Compound & System & Method & Remark & Activation energy for migration [eV] \\
\hline
theta-tantalum nitride & migration of the $\mathrm{W_{Ta}}$–$\mathrm{Vac_{Ta}}$ pair, path: the lowest for long-range travel along one line & DFT (r2SCAN) & not checked against measurements & 3.86 \\